Ni3Cu3Al2 (space group P-4m2), neutral Al vacancy, 32-atom cell
functional: DFT (r2SCAN)
density of states within about 0.4 eV of the Fermi level: 0.385 states/eV per atom

trigonal TiSn₂SiO₈ (space group P3m1, #156)
functional: DFT (PBEsol)
electron effective mass: 0.73 m_e

Ta2NbV3N6 (space group P-6)
functional: DFT (LDA)
remark: doubtful: it includes the strain energy of another functional's geometry
energy of mixing from TaVN2 and NbVN2 in the P-6 structure: -5.669 meV/atom

wurtzite SiC, under -0.75% of biaxial strain in the (0001) plane
functional: HSE06@PBE
calculated widest gap near the Fermi level: 3.131 eV
calculated gap between filled and empty levels: 3.131 eV
lab value: unstrained SiC (2H, P63mc): band gap = 3.3 eV